First-principles data

With RPBE, we obtain for sigma-9 (114)[1-10] symmetric tilt grain boundary in bcc W containing N (0.85 nm² per solute atom) (remark: the same calculation in r2SCAN missed its lab check) an E_seg,min (from a bulk W interstitial site, negative if bound) of -2.42 eV.